Computed values

titanium disilicide (Fddd), bromine trapped by the titanium vacancy, Br next to 4 Ti and 10 Si, one Si atom moved from its own site to a site of Ti by DFT (r2SCAN) -> Br LVM energy (lowest of 3 modes, fixed host) 20 meV, Br vibrational energy ħω (middle of three modes, frozen host lattice) 22 meV, ħω_max of the three Br modes (fixed host) 23 meV